Simulation summary

FeNi3 (110) [Pm-3m]/Ta2N (10-10) [P-31m] stack; r2SCAN+rVV10; work per unit area to separate the interface into two free surfaces: 4.20 J/m^2; shortest interatomic distance across the interface: 1.90 angstrom; junction contact potential: 0.185 eV
GaN–a-Ta0.7B0.3O2.2 interface; DFT (r2SCAN) (remark: a learned potential made the glass); insulator mass density ρ: 5.85 g/cm³; ε_inf (insulator): 3.50
Al2O3 (100) [C2/m]/CdZnTe2 (100) [P-4m2] [zincblende (110)] heterostructure; r2SCAN+rVV10 with HSE06 band edges; valence band offset (Al2O3 relative to CdZnTe2): -2.51 eV; conduction band offset (Al2O3 relative to CdZnTe2): 2.60 eV
Fm-3m Cu(111) on P2/c GdTaO4(010); r2SCAN+rVV10 with HSE06 band edges (remark: this method failed a lab check: a barrier's change between two metals on one substrate; 4f levels left out); Schottky barrier to the conduction band: 1.09 eV; Schottky barrier to the valence band: 4.51 eV
In2O3 (11−20) (corundum structure) with an Ag (001) overlayer; r2SCAN+rVV10 (remark: this method failed a lab check: a work of adhesion's change between two substrates); reversible work per unit area to separate the interface into two free surfaces: 1.17 J/m^2; metal–substrate work of adhesion Wa (not exceeding 2σ_metal): 1.17 J/m^2; Young's contact angle: 95.6 deg
YMg (100) [Pm-3m]/Sb2Te3 (0001) [R-3m] stack, coincidence cell 2; r2SCAN+rVV10; shortest interatomic distance across the interface: 2.86 angstrom; interfacial dipole shift: -1.51 eV
WSSe/ZrSeS bilayer; r2SCAN+rVV10 with HSE06 band edges (remark: this method failed a lab check: barrier for holes); valence band offset (ZrSeS relative to WSSe): -0.985 eV
4H-SiC–a-Sr0.7Zr0.3O1.3 interface; DFT (r2SCAN) (remark: a learned potential made the glass); insulator mass density ρ: 4.43 g/cm³; ε_inf (insulator): 3.36
CrN (100) [Fm-3m]/CdGeAs2 (100) [I-42d] heterostructure; r2SCAN+rVV10 with HSE06 band edges; valence band offset (CrN relative to CdGeAs2): -0.805 eV; conduction band offset (CrN relative to CdGeAs2): 0.359 eV
MAX-phase Ti2GeC; DFT (r2SCAN); G: 115 GPa; Young modulus: 281 GPa
CaAg (010) [Cmcm]/Zr2N2S (0001) [P6_3/mmc] stack; r2SCAN+rVV10; shortest interatomic distance across the interface: 2.33 angstrom; interfacial dipole shift: -1.42 eV
Fm-3m LaSe(100) on P-3m1 CaMg2As2(10-11); r2SCAN+rVV10; shortest interatomic distance across the interface: 2.62 angstrom; interfacial dipole shift: -0.157 eV
junction between Cd0.25Mg0.75S0.375Se0.3125Te0.3125 and In0.1875Al0.8125As0.375Sb0.625 (substrate: GaSb(110)); HSE06+SOC (remark: this method failed a lab check: barrier for electrons); conduction band offset (In0.1875Al0.8125As0.375Sb0.625 relative to Cd0.25Mg0.75S0.375Se0.3125Te0.3125): 0.463 eV
Al5C3N (0001) [P6_3/mmc]/MoS2 (0001) [R3m] stack; r2SCAN+rVV10; work per unit area to separate the interface into two free surfaces: 0.770 J/m^2; shortest interatomic distance across the interface: 2.60 angstrom; interfacial dipole shift: -1.06 eV
P213 CoSi(100) on P-4m2 CdZnTe2(001) [zincblende (100)]; r2SCAN+rVV10; shortest interatomic distance across the interface: 2.49 angstrom; interfacial dipole shift: 0.120 eV
AgBr (100) [Fm-3m]/NdOBr (001) [P4/nmm] stack; r2SCAN+rVV10; work per unit area to separate the interface into two free surfaces: 0.462 J/m^2; shortest interatomic distance across the interface: 2.91 angstrom; interfacial dipole shift: 0.370 eV